Computed values

When a (1 1 0)-oriented half-Heusler titanium cobalt antimonide surface (film thickness 6.2 Å) is calculated with r2SCAN, the calculated minimum vertical band gap is 0.147 eV.

When a thin film exposing the (11-20) face of InBP<sub>2</sub> (around 7 Å in thickness, indices relative to the ordered structure's axes, outermost P exchanged for Sb) is calculated with HSE06, the calculated minimum vertical band gap is 1.300 eV.